Simulation summary

Calculations on AlGa2Zn (P4/mmm) with DFT (r2SCAN) yield an interband ε2 (0.5 eV) of 126, an interband ε2 (0.75 eV) of 62, an interband ε2 (1 eV) of 66, an interband ε2 (1.25 eV) of 53, an interband ε2 (1.5 eV) of 37 and an interband ε2 (2 eV) of 23.